## stannite-type copper zinc germanium selenide, Al_Zn, substitution level 1/4
DFT-LDA results
remark: doubtful: it includes the strain energy of another functional's geometry
ΔE_sub: -0.10 eV

## beta-magnesium molybdate, Cd_Mo (site 1 of 2), substitution level 1/4
DFT (PBEsol) results
ΔE_sub: 10.87 eV

## CuY4SeS2 (P2/m), Sc_Y (next to 2 Cu, 3 S and 1 Se), substitution level 1/16
r2SCAN+SOC results
remark: doubtful: it includes the strain energy of another functional's geometry
ΔE_sub: 0.45 eV

## RbCsAs3 (Fmmm), K_Cs, substitution level 1/6
r2SCAN+D3(BJ)-ATM+SOC results
remark: doubtful: it includes the strain energy of another functional's geometry
ΔE_sub: 0.24 eV